DFT results

formula; symmetry; system; method; remark; result
tetragonal Sc4AgCu; P4/mmm; Cd(Cu), 1/4 substitution; GAM; -; "density of states within about 0.4 eV of the Fermi energy 1.535 states/eV per atom; highest spin moment of any atom 0.017 μ_B"
tetragonal NaAgC2; P4/mmm; (110)-oriented surface, film thickness 15.8 Å; PBEsol+D3; -; ionization potential 5.35 eV
monoclinic CaBiBS4; C2/m; -; r2SCAN+D3(BJ); -; formation enthalpy -1.07 eV/atom
Pt6Ga8Si; R-3; -; DFT (PBEsol); -; atomic volume 16.2 Å3/atom
tetragonal Ta2NbGe2; P4/mbm; (100)-oriented surface, film thickness 6.8 Å; DFT (r2SCAN); -; γ_surf 2.26 J/m²
triclinic In2Al4N3P3; P1; Sn(In) (site 1 of 2), 1/4 substitution; DFT (r2SCAN); -; ΔE_sub 0.77 eV
La6Rh2CoAu; R3; -; hybrid DFT (HSE06); -; density of states within about 0.4 eV of the Fermi energy 0.684 states/eV per atom
NbCoAl; Pnma; (001) surface, 10.9 Å film; DFT (r2SCAN); -; density of states within about 0.2 eV of the Fermi energy 0.702 states/eV per atom
hexagonal SrPtZn; P-6m2; (11-20)-oriented surface, film thickness 10.8 Å; r2SCAN+rVV10; -; γ_surf 1.11 J/m²
monoclinic Li2HgHF6; C2/m; neutral V(F) (next to 1 Hg and 2 Li), 30-atom cell, chemical potentials of the pure elements; PET-MAD-S 1.6 (machine-learned potential); -; E_form 1.21 eV
TiZnGa; P63/mmc; Cd substituting for Zn, 8.33% Cd; DFT (PBEsol); -; density of states within about 0.4 eV of the Fermi energy 0.492 states/eV per atom
Au4In; I4/m; -; DFT (r2SCAN); -; atomic volume 18.2 Å3/atom
Pd5HgAs; P4/mmm; neutral B interstitial, 28-atom cell; r2SCAN+D3(BJ)-ATM; -; density of states within about 0.4 eV of the Fermi energy 0.260 states/eV per atom
NaSe; P63/mmc; -; DFT (PBEsol); -; atomic volume 24.6 Å3/atom
orthorhombic Y6Co2Zn; Immm; Fe(Co) (9-fold site), 1/8 substitution; DFT (PBEsol); doubtful: the cells may be in different spin or electronic states, so their differences needn't come from the stated change; ΔE_sub 0.57 eV
stannite Ag2CdGeSe4; -; -; DFT (r2SCAN); -; "calculated largest spacing between adjacent energy levels near the Fermi level 0.291 eV; calculated E_gap (HOMO-LUMO) 0.291 eV"